Calculated properties

Ga2Rh [Fm-3m, cubic] / RPA@r²SCAN / heat of formation -0.44 eV per atom
Co2CrNPt [P4/mmm, tetragonal] / LDA (remark: doubtful) / average volume per atom 10.3 Å³ per atom